First-principles data

Calculations on a neutral Hf vacancy defect (v_Hf) (next to 4 C and 2 N) in HfZrCN (I-4m2, tetragonal) (32-atom host supercell, chemical potentials taken from the elemental phases) with PBEsol yield a formation energy of 6.72 eV.

With LDA, we obtain for a neutral Nb antisite on the W site (Nb_W) in α-LiNbWO6 (36-atom host supercell, chemical potentials taken from the elemental phases) (remark: doubtful: it includes the strain energy of another functional's geometry) a formation energy of 0.61 eV.

Calculations on a neutral Ta vacancy defect (v_Ta) in TaNiSi (P-62m, hexagonal) (27-atom host supercell, chemical potentials taken from the elemental phases) with r²SCAN+rVV10 yield a formation energy of 1.52 eV.

With vdW-DF2, we obtain for a neutral O vacancy defect (v_O) (site 2 of 3) in MgZn6O7 (R3, rhombohedral) (28-atom host supercell, chemical potentials taken from the elemental phases) (remark: doubtful: it includes the strain energy of another functional's geometry) a formation energy of 4.07 eV.

Calculations on neutral interstitial Hf (Hf_i) in Hf3AlCN (P-3m1, trigonal) (48-atom host supercell, chemical potentials taken from the elemental phases) with HSE06 (remark: doubtful: it includes the strain energy of another functional's geometry) yield a formation energy of 2.34 eV.

Calculations on a neutral Ni vacancy defect (v_Ni) in Rh5PtNi2 (I4/mmm, tetragonal) (32-atom host supercell, chemical potentials taken from the elemental phases) with r2SCAN yield a formation energy of 1.74 eV.

Calculations on a neutral Y vacancy defect (v_Y) (16-fold site) in YRh2Pt (C2/m, monoclinic) (36-atom host supercell, chemical potentials taken from the elemental phases) with r2SCAN yield a formation energy of 4.53 eV.

With rVV10, we obtain for neutral interstitial Mo (Mo_i) in Ta3MoS7Se (R3m, rhombohedral) (36-atom host supercell, chemical potentials taken from the elemental phases) (remark: doubtful: the cells may differ in a second way, such as a distortion that only some of them made, so their differences needn't come from the stated change) a formation energy of 1.62 eV.

With PBEsol, we obtain for neutral Ar at an interstitial site (Ar_i) in KNaIn2I4 (P2/m, monoclinic) (32-atom host supercell, chemical potentials taken from the elemental phases) a formation energy of 0.73 eV.

Calculations on neutral O at an interstitial site (O_i) in VNi2Zn (P4/mmm, tetragonal) (32-atom host supercell, chemical potentials taken from the elemental phases) with HSE06 (remark: doubtful: it includes the strain energy of another functional's geometry) yield a formation energy of 0.16 eV.

With rev-vdW-DF2, we obtain for a neutral Ta antisite on the W site (Ta_W) (next to 6 Se) in TaW3S3Se5 (P3m1, trigonal) (36-atom host supercell, chemical potentials taken from the elemental phases) a formation energy of -0.60 eV.

Calculations on a neutral H interstitial in HfGe3O8 (C2/m) (36-atom cell, from the pure elements) with MACE-MPA-0 (machine-learned potential) yield a formation energy of -0.44 eV.